Calculated properties

Task: estimate the r²SCAN result for an interstitial H atom in cubic Au (gold) (space group Fm-3m) (lowest-energy site, H coordinated by 4 Au).
Answer: shortest H-Au interatomic distance 1.90 Å and distance from H to the nearest ideal Au lattice site 1.79 Å